Simulation summary

formula	space group	functional	result
NaInO2	R-3m, No. 166	the study of doping limits (r2SCAN, against HSE06's band edges)	n-type doping limit (E_CBM − EF) -0.71 eV; p-type dopability limit above the valence band edge 0.80 eV; lesser of the p-type doping limit above EV and the n-type doping limit below EC -0.71 eV
ZrSnS3	Pnma, No. 62	the study of doping limits (r2SCAN, against HSE06's band edges)	n-type doping limit (E_CBM − EF) -0.11 eV; p-type dopability limit above the valence band edge 0.21 eV
HgGaSbTe	R3m, No. 160	the study of doping limits (r2SCAN+rVV10, against HSE06's band edges)	n-type doping limit (E_CBM − EF) -0.34 eV; p-type dopability limit above the valence band edge 0.17 eV; lesser of the p-type doping limit above EV and the n-type doping limit below EC -0.34 eV
PrScS3	Pnma, No. 62	the study of doping limits (r2SCAN, against HSE06's band edges)	n-type doping limit (E_CBM − EF) -0.02 eV